Computed values

Formula & Space group & Case & Functional & Remark & Result \\
\hline
OH-terminated amorphous HfO2 (6.7 OH nm⁻²) & - & reaction ethanedithiol → C2H5S2* + H* (by S-H scission; ethanedithiol = 1,2-ethanedithiol), surface cell area 1.19 nm² & ωB97M-V//r²SCAN+rVV10 & r2SCAN+rVV10 missed its lab check on barriers; one patch of a glass that a learned potential made & barrier height measured from the adsorbed state 0.49 eV; apparent activation energy relative to the separated reactants -0.72 eV \\
InGaZnO4 quenched into the amorphous state at 270 K ps⁻¹ & - & O atom (neighbours Ga at 1.82 Å (which has 4 O), Zn at 1.95 Å (4 O), In at 2.09 Å (3 O); 2.6 Å from the defect) at an O vacancy (charge 0; the missing O was bonded to 1 In and 3 Zn; nearest metals In at 1.4 Å, Zn at 1.7 Å, Zn at 2.1 Å, Zn at 2.4 Å and Ga at 3.7 Å) & HSE06 ΔSCF on r²SCAN geometries & not checked against measurements; a learned potential made the glass & O 1s core-level shift (CLS) from the mean O binding energy in the pristine film 0.32 eV \\
amorphous SiO2 with 4.1 OH per nm² & - & reaction O-H* + Ru(acac)3 → O-Ru(acac)2* + Hacac (Ru(acac)3 = tris(acetylacetonato)ruthenium) at a full inhibitor layer of (dimethylamino)trimethylsilane (bound by SiMe3(NMe2) + H* → SiC3H9* + C2H7N; 2.8 per nm²), less one molecule per cell,, 1.45 nm² cell, gas at 10 Pa & transition-state theory on r²SCAN+rVV10 & not checked against measurements; from a constrained structure, not a true saddle; one patch of a glass that a learned potential made; the slab has a lower form; the top may be a constrained point on the way into the layer; with estimated vibrations & log10 of the rate constant of the reverse reaction in s⁻¹ at 250 °C 4.9; log10 of the reactive sticking coefficient at 250 °C -18.6 \\
vapor-phase ligand metathesis of HfF4 with AlH3 giving HfHF3 and AlH2F & - & - & ωB97M-V//ωB97X-D3(BJ) & not checked against measurements & ΔH_rxn at 298 K 24.3 kJ/mol; ΔG_rxn (100 °C, 1 bar) 15.2 kJ/mol; ΔG_rxn (200 °C, 1 bar) 12.8 kJ/mol; ΔG_rxn (300 °C, 1 bar) 10.5 kJ/mol; ΔG_rxn (400 °C, 1 bar) 8.1 kJ/mol \\
gas-phase dissociation P(SiH3)3⁺ → P(SiH3)2⁺ (rearranged) + SiH3 & - & - & ωB97M-V//ωB97X-D3(BJ) & not checked against measurements & dissociation energy (T = 0 K) 2.28 eV \\
reaction Ru(chd)(CO)2* → Ru(CO)2* + chd* on Ru(10-11) & - & chd: 1,3-cyclohexadiene & optB88-vdW//rev-vdW-DF2 & this method puts whole depositions too far uphill & energy of reaction with all species adsorbed separately -0.34 eV \\
reaction C2H6* → 2 CH3* on Mo/N-terminated β-Mo2N(001) & - & - & optB88-vdW//rev-vdW-DF2 & not checked against measurements & energy of reaction with all species adsorbed separately 0.05 eV \\
Si(100)-(2×1):Cl with one Cl per dimer atom & - & reaction SiH4 → SiH3* + H* (opening one of the surface's Si-Si bonds), 1.18 nm² supercell, gas pressure 10 Pa & transition-state theory on ωB97M-V//r²SCAN+rVV10 & r2SCAN+rVV10 missed its lab check on sticking probabilities; the product can fall back, so it assumes a further step that takes 1 s; with estimated vibrations & log10(net TOF / s⁻¹) at 150 °C, without competing reactions -27.6; log10(net TOF / s⁻¹) at 250 °C, without competing reactions -22.0; log10(net TOF / s⁻¹) at 350 °C, without competing reactions -18.1; log10(net TOF / s⁻¹) at 450 °C, without competing reactions -15.8 \\
cyclo[CCCHCHCHCH] adsorbed on Mo(321) & - & - & rev-vdW-DF2 & this method missed its lab check & E_form using CH4 gas and H2 gas as references 4.64 eV \\
1/2 Ga2Br6(s) → GaBr3(g) & - & 2 formula units per primitive cell of the P21/c molecular crystal & rev-vdW-DF2 & this method missed its lab check on differences between like compounds; probably too high, as the crystal has no thermal expansion or disorder; a very soft mode may overstate the entropy and pressure & solid-to-vapor entropy change at 1 bar and 298 K 175 J/(mol K) \\
α-Al2O3 & R-3c & Sn on Al's site, charge -1, no free-carrier scattering, averaged over directions & r²SCAN + T-matrix and Boltzmann transport & this method missed its lab check on dopants that give free carriers; the defect's scattering is probably a little low; may not be converged in the phonon mesh & threshold defect concentration (10% decrease in lattice thermal conductivity κ_lat, 300 K) 1.5e+19 per cm³; threshold defect concentration (50% decrease in lattice thermal conductivity κ_lat, 300 K) 2.7e+20 per cm³ \\